Calculated properties

| Crystal | Space group | System | Theory | Remark | Result |
|---|---|---|---|---|---|
| grain-boundary Sc in fcc Rh, S11 (113)[1-10] symmetric tilt boundary | - | solute coverage of one atom per 0.84 nm² | RPBE | the same calculation in r2SCAN missed its lab check | segregation energy from a substitutional site in bulk Rh (negative if bound) (most stable site) -0.24 eV |
| isolated Cu adatom on Cu(100) with in-surface Zr at a concentration of 1/4 ML | - | - | r²SCAN+rVV10 | the adatom is metastable, as it's lower once it enters or rearranges the surface; the adatom is partly embedded, or the surface buckles under it; the added element's arrangement is assumed | distance to the nearest Cu atom (at its lowest site) 2.31 Å; height above the clean surface's outermost atom (at its lowest site) 1.27 Å; Bader charge (at its lowest site) -0.31 e; magnitude of its Hirshfeld spin moment (at its lowest site) 0.00 μB |
| the reaction cyclo[C(C)CCHCHCH]* → CCHCHCHCC* on Ir(111) | - | - | harmonic transition-state theory on rev-vdW-DF2 | this method missed its lab check on barriers | log10 of the forward rate constant in s⁻¹ (200 °C) 4.1; log10 of the forward rate constant in s⁻¹ (300 °C) 5.8; log10 of the forward rate constant in s⁻¹ (400 °C) 7.0; log10 of the backward rate constant in s⁻¹ (300 °C) 2.8 |
| amorphous SiO2 on rutile SnO2(101) | - | O atom (bonded to 2 Si at 1.61 to 1.67 Å with an angle of 122°; 1.9 Å into the amorphous SiO2 from the interface) in a stack | PBEsol ΔSCF on HSE06 geometries | atoms' shifts narrowly missed their lab check; one small model of the interface; includes this model's interface dipole | core-level O 1s binding-energy shift (relative to the mean line inside the rutile SnO2) 0.25 eV; initial-state part of the O 1s shift (relative to the mean line inside the rutile SnO2) -1.18 eV; final-state (screening) part of the O 1s shift (relative to the mean line inside the rutile SnO2) 1.43 eV |
| gas-phase reaction [InCl2(NEtMe)]2 → 2 InCl2(NEtMe) | - | - | a collision-limit estimate on r²SCAN-D4//PBE0-D3(BJ) | not checked against measurements | log10 of an upper bound on the high-pressure rate constant in s⁻¹ (200 °C) -5.9; log10 of an upper bound on the high-pressure rate constant in s⁻¹ (300 °C) -1.2; log10 of an upper bound on the high-pressure rate constant in s⁻¹ (400 °C) 2.0 |
| conversion of cyclo[C(CH2CH3)(SiCl3)CHCHCHCH]* to cyclo[C(CH2CH3)(SiCl2)CHCHCHCH]* + Cl* over IrSi(011) (Si-terminated, axes chosen so that b < a < c) | - | - | r²SCAN+rVV10//rev-vdW-DF2 | the same calculation in rev-vdW-DF2 missed its lab check | activation barrier from the adsorbed reactant 2.11 eV; energy of the transition state relative to the gas-phase reactant -0.11 eV |
| subsurface O interstitial in Ru(0001) | - | most stable subsurface site at depths of 2.15 to 4.3 Å, 1.7 O per nm² | BEEF-vdW on rescaled rev-vdW-DF2 geometries | the same calculation in rev-vdW-DF2 missed its lab check on pure metals | absorption energy (O taken from gaseous H2O minus H2, negative if exothermic) 3.73 eV; energy relative to O on the surface 4.18 eV |
| (0001) surface of β-Si3N4 bearing 6.0 NH2 and 6.0 NH per square nanometer | - | band of the C-H stretch of CH3 bonded to N (the higher in wavenumber of 2 such; 2 modes per cell) at the reacting site after the step N-H* + SiMe2(NMe2)2 → N-SiMe2(NMe2)* + HNMe2, 1.5 nm² surface cell | DFT (PBEsol) | the product may have lower forms | mean length of the stretching bonds 1.110 Å |
| amorphous SiO2 with 4.1 OH per nm² | - | reaction O-H* + MoOCl4 → O-MoCl4(OH)*, 1.45 nm² cell | r²SCAN+rVV10 | not checked against measurements; one patch of a glass that a learned potential made; the product is barely a minimum; the slab has a lower form | reaction energy (from the separated reactants to the adsorbed products) -0.13 eV |
| gas-phase reaction Hf(SMe)4 → Hf(SMe)3 + SMe | - | - | a collision-limit estimate on CCSD(T)//PBE0-D3(BJ) | not checked against measurements | log10 of an upper bound on the high-pressure rate constant in s⁻¹ (200 °C) -23.4; log10 of an upper bound on the high-pressure rate constant in s⁻¹ (300 °C) -15.9; log10 of an upper bound on the high-pressure rate constant in s⁻¹ (400 °C) -10.7 |
| Ti_Mo in the outermost atomic layer of Mo(100) | - | - | rev-vdW-DF2 | this method missed its lab check on pure metals; a whole plane shifted sideways, so it may depend on the slab's size | substitution energy (Ti taken from solid Ti, Mo returned to solid Mo) -1.05 eV; segregation energy (from the like site 4.6 Å deep, negative if this site is favored) -0.48 eV |
| a-InGaZnO (In:Ga:Zn = 2:2:1) | - | O atom (bonded to 1 In and 2 Ga; 2.76 Å from the defect) at interstitial H (charge -1; as H on metal; nearest metals In at 1.9 Å, In at 2.0 Å, In at 2.8 Å, In at 3.1 Å and In at 3.4 Å) | DFT (r2SCAN) | not checked against measurements; a learned potential made the glass; usually not the lowest form at this charge; without the cell's charged background, about 0.2 eV higher per unit of positive charge; with the core hole its sign may differ | initial-state O 1s binding-energy shift (relative to its element's mean in the defect-free film) 0.04 eV; initial-state O 1s binding-energy shift (relative to the same atom without the defect) -0.17 eV |
| Si2Cl6 adsorption on clean P4_2/mnm TiO2(110) | - | coverage 0.87 × 10¹⁴ cm⁻², molecular state | ωB97M-V//r²SCAN+rVV10 | not checked against measurements; depends on the slab's thickness; at best metastable, as a reacted form is lower in r2SCAN+rVV10 | adsorption energy (negative if bound) -0.88 eV |
| the reaction SiH3Cl* → SiH2Cl* + H* on Si-terminated CoSi2(111) precovered with 5.4 SiCl per nm² | - | 1.12 nm² cell | RPBE//rev-vdW-DF2 | DFT didn't follow the whole path | reverse activation barrier from the separately adsorbed products 1.13 eV |
| gaseous SiCpF2 | - | name: (cyclopentadienyl)difluorosilicon | B2GP-PLYP-D3(BJ)//ωB97X-D3(BJ) | not checked against measurements | vertical ionization energy 8.81 eV; adiabatic ionization energy (the cation is rearranged) 6.66 eV; vertical electron affinity 1.17 eV; adiabatic electron affinity (the anion is rearranged) 2.17 eV; anion vertical detachment energy (the anion is rearranged) 2.99 eV |
| single gas-phase pair of neutral Co and Rb atoms | - | lowest-lying state found, classical elastic scattering, repulsive part of the interaction, vs. relative kinetic energy | scalar-relativistic PBE0 | not checked against measurements | momentum-transfer cross section (at 100 eV) 3.68 Å²; momentum-transfer cross section (at 300 eV) 2.35 Å²; momentum-transfer cross section (at 1000 eV) 1.33 Å²; momentum-transfer cross section (at 3000 eV) 0.677 Å² |
| monoclinic InGaZnO4 (indium gallium zinc oxide) | P2/m, no. 10 | Sn_In–V_Ga pair, Ga and Zn ordered in rows, charge -1, spin 1/2, on the In site with 6 O at a mean 2.19 Å, about C1 symmetry, nucleus: O with 2 Ga at 1.90 to 1.91 Å and 1 Zn at 1.99 Å, 2.59 Å from the atom with the most spin | r²SCAN on HSE06 geometries | - | quadrupole coupling eQVzz/h of ¹⁷O 4.61 MHz; net spin on the atom (in its Voronoi cell) 0.042 electrons |
| o-Hf0.5Zr0.5O2(100) on a-Al2O3 | - | O atom (bonded to 2 Zr at 2.04 to 2.18 Å and 1 Hf at 2.12 Å; 5.8 Å into the orthorhombic Hf0.5Zr0.5O2 from the interface) in a stack | PBEsol ΔSCF on HSE06 geometries | atoms' shifts narrowly missed their lab check; one small model of the interface; the alloy is an ordered stand-in | core-level O 1s binding-energy shift (relative to the mean line inside the orthorhombic Hf0.5Zr0.5O2) -0.13 eV; initial-state part of the O 1s shift (relative to the mean line inside the orthorhombic Hf0.5Zr0.5O2) -0.09 eV; final-state (screening) part of the O 1s shift (relative to the mean line inside the orthorhombic Hf0.5Zr0.5O2) -0.04 eV |
| single gas-phase pair of neutral Xe and Pb atoms | - | unrestricted formalism, lowest electronic state obtained | scalar-relativistic PBE0 | unlike r2SCAN's | net number of unpaired spins (0.6 Å apart) 2; net number of unpaired spins (0.7 Å apart) 2 |
| surface decomposition of AlHBr2* to AlBr2* + H* on the Al termination of Al3Ta(110) | - | - | r²SCAN+rVV10//rev-vdW-DF2 | this method puts whole depositions too far uphill | reaction energy (each species adsorbed separately) 0.76 eV |
| tetragonal Ru2Al3 | I4/mmm, no. 139 | nitrogen hopping between interstitial positions | PBEsol on rescaled r²SCAN geometries | not checked against measurements; reaching this path from the most stable site may cost more | migration barrier for diffusion within the (001) plane (without zero-point energy) 1.24 eV; migration barrier for diffusion within the (001) plane (with zero-point energy from r2SCAN) 1.21 eV |
| gaseous TiCl(OMe)2 | - | name: chlorodimethoxotitanium | ωB97X-D3(BJ) | - | Ti-Cl distance 2.250 Å; Ti-O distance (center to ligand) 1.777 Å; Cl-Ti-O angle 120 degrees; O-Ti-O angle 121 degrees |
| an isolated pair of neutral In and Pt atoms | - | lowest electronic state found, positive if the Pt end is positive | scalar-relativistic r²SCAN | - | dipole moment (0.4 Å apart) 1.67 D; dipole moment (0.45 Å apart) 0.46 D; dipole moment (0.5 Å apart) -1.51 D; dipole moment (0.6 Å apart) 0.93 D; dipole moment (0.7 Å apart) -1.18 D; dipole moment (0.8 Å apart) -0.82 D |
| CF3 adsorbate on a bare germanium (100) substrate, p(2×2) buckled-dimer surface | - | coverage 0.78 × 10¹⁴ cm⁻², molecular state | r²SCAN+rVV10 | - | shortest bond from adsorbate C to surface Ge 2.02 Å; largest change in C-F bond length on adsorption 0.037 Å |